First-principles data

Task: estimate the GGA-PBEsol result for monoclinic SnGe₄Te₅ (Cm, no. 8) (remark: doubtful: the gap is so narrow that the bands may be inverted).
Answer: directionally averaged hole effective mass (harmonic mean) 0.069 m_0

Task: estimate the PET-OMAD-S (machine-learned potential) result for Sr2Au3Al (Pmm2).
Answer: bulk modulus K 53 GPa

Q: What does HSE give for the orthorhombic Cs₂Ni₃S₄(110) surface (Fmmm, no. 69) (10.1 Å thick film) (remark: doubtful: the run may have ended in a false, metastable or unconverged electronic or spin state)?
A: The calculated band gap is 0.00 eV.

Q: What does GGA-PBEsol give for Fe9PtNi2 (P4/mmm)?
A: The electronic DOS in a window of about ±0.4 eV centered on the Fermi energy is 1.033 states/eV per atom, the degree of spin polarisation around EF is -44.94 % and the largest on-site spin moment is 2.719 Bohr magnetons.

Task: estimate the r2SCAN-L result for a substitutional Se impurity at the P site (6-fold site) in hexagonal Mo₂P₃ (P-6m2, no. 187) (1 of 21 replaced).
Answer: electronic DOS in a window of about ±0.4 eV centered on the Fermi energy 0.279 states/eV per atom

Task: estimate the r²SCAN result for a neutral Pt vacancy (site 1 of 7) in orthorhombic Fe₃Pt₁₃ (Amm2, no. 38) (Fe-rich limit, 32-atom supercell) (remark: doubtful: it includes the strain energy of another functional's geometry).
Answer: formation energy E_f 0.76 eV

Q: What does HSE give for a neutral O vacancy (next to 1 Pb and 2 Ti) in tetragonal TiPbO₄ (I4₁md, no. 109) (24-site supercell, all Δμ = 0 relative to the elemental phases) (remark: doubtful: it includes the strain energy of another functional's geometry)?
A: The formation energy E_f is 1.24 eV.

Task: estimate the GGA-PBEsol result for tetragonal NbRh₄Al₅ (P4/mmm, no. 123).
Answer: calculated band gap 0.00 eV